Computed values

antifluorite Mg2Ge in Fm-3m
functional: HSE06
calculated maximum gap around the Fermi energy: 0.541 eV
calculated E_gap (HOMO-LUMO): 0.541 eV
measured: band gap = 0.57 eV (CaF2 type, indirect, optical)

NaAg₂Cl₃ in I4/mmm, No. 139, I_{Cl} defect (next to 5 Ag and 1 Na), on 1 of 15 sublattice sites
functional: SCAN
calculated maximum gap around the Fermi energy: 1.673 eV
calculated E_gap (HOMO-LUMO): 1.673 eV

AlNbO₄ in I4₁md, No. 109, Ge_{Al} defect, on 1 of 6 sublattice sites
functional: r2SCAN
calculated maximum gap around the Fermi energy: 2.103 eV
calculated E_gap (HOMO-LUMO): 0.098 eV

MgVO₃ in Cmcm, No. 63, Nb_{Mg} defect, on 1 of 6 sublattice sites
functional: DD-PBE0
calculated maximum gap around the Fermi energy: 1.614 eV
calculated E_gap (HOMO-LUMO): 0.734 eV
net magnetic moment of the simulation cell (spin only): 9 μ_B
largest local magnetic moment (spin contribution): 1.710 μ_B

RbAu₂PSe₄ in I222, No. 23
functional: HSE12s+SOC
calculated maximum gap around the Fermi energy: 1.861 eV
calculated E_gap (HOMO-LUMO): 1.861 eV

CdZn₂O₃ in Pm, No. 6
functional: DSH
calculated maximum gap around the Fermi energy: 2.407 eV
calculated E_gap (HOMO-LUMO): 2.407 eV

BaSn₃O₄ in P-62c, No. 190, Sr_{Ba} defect, with 25% strontium
functional: SCAN+rVV10
calculated maximum gap around the Fermi energy: 2.137 eV
calculated E_gap (HOMO-LUMO): 2.137 eV

Ga3Al3N2P4 in Pm
functional: HSE06
calculated maximum gap around the Fermi energy: 1.082 eV
calculated E_gap (HOMO-LUMO): 1.082 eV

24R-SiC, Cd_{Si} defect (site 1 of 8), with 12.5% cadmium
functional: rMGGAC
calculated maximum gap around the Fermi energy: 0.330 eV
calculated E_gap (HOMO-LUMO): 0.000 eV
measured: undoped SiC (24R, R3m): band gap = 2.73 eV

ordered ZnS₀.₅Se₀.₂₅Te₀.₂₅ in I-4, No. 82, As_{Se} defect, on 1 of 5 sublattice sites
functional: HISS
calculated maximum gap around the Fermi energy: 1.718 eV
calculated E_gap (HOMO-LUMO): 1.001 eV
net magnetic moment of the simulation cell (spin only): 1 μ_B
largest local magnetic moment (spin contribution): 0.350 μ_B

Ca2ScAgTe4 in P2/m, Cu substituting for Ca (site 2 of 2), 1 in 8
functional: HSE06
calculated maximum gap around the Fermi energy: 0.543 eV
calculated E_gap (HOMO-LUMO): 0.000 eV

ordered NiSe₁.₅S₀.₅, 2D slab
functional: HISS
calculated maximum gap around the Fermi energy: 0.586 eV
calculated E_gap (HOMO-LUMO): 0.586 eV

Li₂TaO₃ in C2/m, No. 12, neutral Va_{Ta} defect, 36-atom supercell
functional: PBEsol
calculated maximum gap around the Fermi energy: 3.664 eV
calculated E_gap (HOMO-LUMO): 0.000 eV

Sc₄InAl₂N₇ in R-3m, No. 166, Zn_{Al} defect, with 25% zinc
functional: r²SCAN+D3(BJ)
remark: doubtful: the moment doesn't fit the electron count, so bands are partly filled on this k-mesh
calculated maximum gap around the Fermi energy: 0.912 eV
calculated E_gap (HOMO-LUMO): 0.000 eV

K₂FeGeTe₄ in I-42m, No. 121
functional: sX-LDA
remark: doubtful: the k-points may have missed a band edge, or a crossing of bands
calculated maximum gap around the Fermi energy: 0.431 eV
calculated E_gap (HOMO-LUMO): 0.431 eV

PbCO2Cl in C2/m, B substituting for C, 1 in 8
functional: GW (G₀W₀@r²SCAN)
calculated maximum gap around the Fermi energy: 2.893 eV
calculated E_gap (HOMO-LUMO): 2.893 eV